Compound & Space group & System & Theory & Result \\
\hline
Fr4RbBr5 & Immm & (010) facet, 10.9 Å film & r²SCAN+rVV10 & electron affinity (EA) 1.35 eV \\
V11Fe & Immm & (001) facet, 12.4 Å film & DFT-PBEsol & surface energy 2.87 J/m² \\
BaVAs2O8 & C2/m & (100) surface, 4.1 Å film & HSE12s & net magnetic moment μ 0.08 μ_B/atom \\
CoPd2 & C2/m & - & vdW-DF2 & DOS near E_F (about ±0.2 eV) 0.950 states/eV per atom; DOS spin polarization near E_F -74.25 %; largest atomic spin magnetic moment 1.945 μB \\
W4Ir5Zn & P4/mmm & - & DFT-r2SCAN & DOS near E_F (about ±0.2 eV) 0.402 states/eV per atom \\
ZrIr2Zn & Fm-3m & substitutional gold on the iridium site, 1 in 16 & DFT-HSE06 & DOS near E_F (about ±0.4 eV) 0.198 states/eV per atom \\
ScHf2Zr4 & R-3m & (10-11) facet, 8.2 Å film & DFT-HSE06 & calculated band gap 0.00 eV \\
Pd5InSe & P4/mmm & - & DFT-HSE06 & DOS near E_F (about ±0.4 eV) 0.315 states/eV per atom \\